Simulation summary

r²SCAN run on amorphous phase of In-Ga-Zn-O with 4:1:1 cation stoichiometry, In atom (bonded to 5 O; to 6 O without the defect; 2.16 Å from the defect) at an O vacancy with one H 2.9 Å away (charge -1; as H on metal; the missing O was bonded to 3 In and 1 Zn; the metals nearest to the vacant site are In at 1.9 Å, In at 2.1 Å, Zn at 2.2 Å, In at 2.2 Å and In at 3.6 Å) (remark: not checked against measurements; a learned potential made the glass; it may ionize in a larger cell; metals trap two of the electrons, and in HSE06 such forms are almost never as stable as charge +1; without the cell's charged background, about 0.2 eV higher per unit of positive charge; with the core hole its sign may differ) finished: initial-state In 1s binding-energy shift (relative to its element's mean in the defect-free film) = -0.31 eV, initial-state In 1s binding-energy shift (relative to the same atom without the defect) = 0.49 eV
B3LYP-D4/C-PCM run on intermediate in the aqueous cleavage of the Si-O bond of Si(OH)3-OH by OH⁻, 2 further explicit waters, etchant at 1 mol/L, associative path; at this point: adduct finished: Si-O distance (bond to the leaving group) = 1.769 Å
DD-PBE0 on HSE06 geometries run on ordered Hf0.5Zr0.5O2 (Pc, monoclinic), sulfur substituting for oxygen, polar orthorhombic phase, Hf and Zr in alternate (001) planes, charge +1, spin 1/2, on the O site with 2 Hf and 1 Zr at a mean 2.11 Å, about C1 symmetry, nucleus: O with 2 Hf at 2.07 to 2.20 Å and 1 Zr at 2.17 Å, 2.6 Å from the atom with the most spin (remark: this charge is never the stable one) finished: isotropic ¹⁷O hyperfine coupling a = -22.3 MHz, axial ¹⁷O hyperfine coupling b (A∥ = a + 2b) = -16.7 MHz, net spin on the atom (in its Voronoi cell) = 0.100 electrons
RPBE//rev-vdW-DF2 run on F transfer to the surface (MoF6* → MoF5* + F*) on the Si-terminated (112) slab of tetragonal MoSi2 with a preadsorbed Mo layer of 19.4 atoms nm⁻², cell cross-section 1.24 nm^2 (remark: further bonds break past the saddle) finished: energy of the transition state relative to the gas-phase reactant = -3.90 eV
r2SCAN+rVV10 run on bare rutile TiO2(110), etch step *OH + *OH → *O + H2O(g) (H2O forming from OH and a neighbouring OH; once the site has reacted with 2 HCl), 1.15 nm² cell (remark: not checked against measurements; sensitive to the slab's thickness; the initial surface may have a lower form) finished: activation barrier = 1.45 eV, reverse barrier (from the adsorbed products) = 0.93 eV
HSE06 run on oxygen vacancy with 2 incorporated fluorine atoms near the interface of monoclinic HfO2(001) on amorphous SiO2, m-HfO2 side of interface 1, defect-interface separation 5.9 Å (remark: one site in one model; its depth differs with its charge; not checked against measurements) finished: binding energy (positive if bound) relative to 2 separate atoms of interstitial F 3.4 Å into the monoclinic HfO2 (Fermi level at the VBM of monoclinic HfO2) = 7.75 eV, binding energy (positive if bound) relative to 2 separate atoms of interstitial F 3.4 Å into the monoclinic HfO2 (Fermi level at mid-gap of monoclinic HfO2) = 5.08 eV, binding energy (positive if bound) relative to 2 separate atoms of interstitial F 3.4 Å into the monoclinic HfO2 (Fermi level at the CBM of monoclinic HfO2) = 1.07 eV
TASK run on substitutional N on an O site near the amorphous Al2O3/amorphous InGa3Zn2O8 interface, in the amorphous InGa3Zn2O8, 6.3 Å away from interface 1 (remark: one site in one model; includes a wider rearrangement of the stack; an unsure charge correction; the same calculation in HSE06 missed its lab check) finished: transition level above valence band of amorphous InGa3Zn2O8 (+5/+4) = 1.10 eV
HSE06 on r2SCAN+rVV10 geometries run on wurtzite ZnS doped with 4.17% Ca on the cation sites, cell relaxed to zero stress, single Zn46Ca2S48 SQS, lowest-energy polarization inversion path found with no imposed uniformity, 48 f.u. finished: calculated band gap (at the transition state) = 3.42 eV
HSE06-D3(BJ)//r2SCAN+rVV10 with a ωB97M-V cluster correction run on amorphous SiO2 surface bearing 4.1 OH per square nanometer, etch step (*O)2SiF2 + HCl(g) + NH3(g) → (*O)SiClF2 + *OH + NH3(g) (HCl breaking the Si-O back bond, with NH3 as the proton's relay; once the site has reacted with 1 HF), at the Si atom initially bonded to two F (1.57, 1.58 Å) and two O (1.60, 1.61 Å), 1.61 Å bond cleaved, 1.45 nm² surface cell (remark: not checked against measurements; a proton is already shared or passed in the adsorbed state; one patch of a glass that a learned potential made; one site of one small amorphous model; the surface is metastable, as it has a lower form) finished: co-adsorption energy of both molecules before reaction (negative if bound) = -1.96 eV
optB88-vdW//rev-vdW-DF2 run on adsorbed RuCl4 on Al/Ru-terminated RuAl(110) (remark: the same calculation in rev-vdW-DF2 missed its lab check) finished: adsorption energy (negative if bound) = -5.86 eV, formation energy (against Ru(s), HCl(g) and H2(g)) = -4.22 eV
RPBE//rev-vdW-DF2 run on Ru(cod)(CO)3 adsorbed on Ru(0001) precovered with 7.5 NH per nm², 1.59 nm² cell, cod: 1,5-cyclooctadiene (remark: the same calculation in rev-vdW-DF2 missed its lab check on clean surfaces; it may split as it lands; the layer has a lower arrangement that the search missed) finished: adsorption energy (negative if bound) = 0.14 eV
r²SCAN run on a-InGaO (In:Ga = 1:5), O atom (bonded to 2 Ga; 3.01 Å from the defect) at interstitial H (charge -1; as H on metal; nearest metals Ga at 1.9 Å, In at 1.9 Å, Ga at 3.0 Å, Ga at 3.2 Å and Ga at 3.5 Å) (remark: such values missed their lab check; a learned potential made the glass; usually not the lowest form at this charge) finished: quadrupole coupling C_Q of ¹⁷O = 5.08 MHz, field-gradient asymmetry η = 0.66
optB88-vdW//rev-vdW-DF2 run on SiH(CH3)3 adsorbed on Mo(110) with an Cl precoverage of 8.0 nm⁻², cell cross-section 1.12 nm^2 (remark: the same calculation in rev-vdW-DF2 missed its lab check on clean surfaces) finished: adsorption energy (negative if bound) = -0.49 eV
r²SCAN run on RhAl (Pm-3m, cubic), tungsten diffusing by the vacancy mechanism, on the Al sublattice, in a pair with one Al vacancy (remark: not checked against measurements; activation energies built on it missed their lab check) finished: migration barrier (in all three dimensions) = 3.56 eV, top of the highest hop in which the guest moves (above the lowest guest-vacancy pair) = 3.56 eV
LDA on rescaled PBEsol geometries run on Ti (P6_3/mmc, hexagonal), (1 1 -2 11)-oriented surface, miscut from (0001), without reconstruction (remark: not checked against measurements) finished: surface energy = 2.36 J/m2
LAK with a full core hole on r2SCAN geometries run on amorphous In-Zn oxide (In:Zn = 2:1), O atom (neighbours Zn at 2.05 Å (which has 5 O), In at 2.07 Å (5 O), In at 2.20 Å (5 O), In at 2.38 Å (6 O); 3.78 Å from the defect) at an O vacancy (charge 0; the missing O was bonded to 3 In and 1 Zn; nearest metals Zn at 1.8 Å, In at 1.8 Å, In at 2.5 Å, In at 2.7 Å and Zn at 3.8 Å), 1 eV broadening, energy scale calibrated to ZnO's measured peak (remark: such values missed their lab check; a learned potential made the glass) finished: onset of the O K-edge absorption (where the cross-section reaches 0.25 Mb) = 531.03 eV, centroid of the O K-edge absorption (over 528 to 548 eV) = 537.95 eV, peak energy of the O K-edge absorption (1st of 2 peaks) = 534.6 eV, peak energy of the O K-edge absorption (2nd of 2 peaks) = 537.8 eV
r2SCAN with HSE06 band edges run on HfO2 (P4_2/nmc, tetragonal), vanadium substituting for hafnium (remark: less sure for a partly filled d or f shell; the host's gap may be too narrow; this method missed its lab check) finished: transition level above valence band (-1/-2) = 4.72 eV, transition level below conduction band (-1/-2) = 1.65 eV
RPBE//rev-vdW-DF2 run on SiH2Cl on Si-terminated Mo3Si(110) with 8.9 Cl atoms per nm² preadsorbed, cell cross-section 1.35 nm^2 (remark: the same calculation in rev-vdW-DF2 missed its lab check on clean surfaces) finished: formation energy (against SiH4(g), HCl(g) and H2(g)) = 1.17 eV, change in adsorption energy from the clean surface (positive if weaker) = 2.52 eV
ωB97M-V/C-PCM//B3LYP-D4 run on aqueous cleavage of the In-O bond of In(OH)2(H2O)-OGa(OH)2(H2O) (a cluster model of an oxide of In, Ga, Zn or Sn, such as IGZO or ITO) by HF with H3O⁺, 3 additional explicit water molecules, 1 M preassociated etchant, incoming ligand binds to the metal first (remark: this method missed its lab check; the change with temperature is unreliable; the metal has fewer neighbors than in many solids, so may react far more easily than its film; the metal may hold too few waters; ωB97M-V's barriers on metals are below measured ones; forms with a further bridge, which can be much lower, were left out) finished: log10 of the Eyring rate per bond in s⁻¹ (80 °C, 1 mol/L of preassociated etchant) = 6.6
r²SCAN run on amorphous In-Zn oxide (In:Zn = 1:2), Zn atom (bonded to 4 O; 3.90 Å from the defect) at an O vacancy with two H 4.1 and 4.2 Å away (charge 0; as two H on metals; the missing O was bonded to 4 In; the metals nearest to the vacant site are In at 2.3 Å, In at 2.6 Å, In at 2.6 Å, In at 2.8 Å and Zn at 3.0 Å) (remark: not checked against measurements; a learned potential made the glass; with the core hole its sign may differ) finished: initial-state Zn 1s binding-energy shift (relative to its element's mean in the defect-free film) = 0.12 eV, initial-state Zn 1s binding-energy shift (relative to the same atom without the defect) = 0.01 eV
r2SCAN+rVV10 run on supported Pd_4 cluster on W(110) with a half-monolayer (2×1) adlayer of O in 3-fold hollows, lowest-energy non-flat-lying structure finished: shortest Pd-Pd distance within the cluster = 2.52 Å, shortest distance to a surface O atom = 2.10 Å, net Bader charge on the cluster = -0.40 e, net Hirshfeld spin moment on the cluster = 0.0 μB, adhesion energy against the free cluster frozen in this shape (positive if bound) = 7.10 eV
HSE06 run on β-Si3N4, silicon–boron complex (Si_N–B_Si), charge +1, spin 1/2, on the N site with 3 Si at a mean 1.73 Å, about C1 symmetry, nucleus: N with 1 B at 1.55 Å and 2 Si at 1.74 to 1.75 Å, 2.54 Å from the atom with the most spin finished: net p spin on the atom (in its PAW sphere) = 0.079 electrons
r²SCAN run on amorphous phase of In-Ga-Zn-O with 2:1:1 cation stoichiometry, Ga atom (bonded to 5 O; 3.96 Å from the defect) at interstitial H (charge -1; as a hydroxyl; nearest metals In at 2.4 Å, Ga at 2.5 Å, In at 2.8 Å, In at 2.8 Å and In at 3.2 Å) (remark: such values missed their lab check; a learned potential made the glass; it may ionize in a larger cell; metals trap two of the electrons, and in HSE06 such forms are almost never as stable as charge +1; includes a lasting rearrangement of the glass) finished: quadrupole coupling C_Q of ⁷¹Ga = 15.9 MHz, field-gradient asymmetry η = 0.76
vdW-DF2 run on MoO2Cl2 on clean ZrN(100), coverage 0.73 × 10¹⁴ cm⁻², molecular state finished: shortest bond from adsorbate O to surface Zr = 2.01 Å